Simulation summary

Formula & Case & Method & Remark & Result \\
\hline
O substituting for P at the TiN(001)/InP(001) interface & 0.72×10¹⁴ per cm² & r²SCAN & a nearly equal site gives another shift; the reference site may not be converged; an idealized interface; this method failed its lab check on Si and Ge & segregation energy (from the interior of InP) -1.54 eV \\
tetragonal CoPt (001) on a tetragonal AlInP2 (001) [zincblende (100)] substrate & - & r²SCAN+rVV10 & this method failed a lab check: work of separation & work of separation 2.44 J/m² \\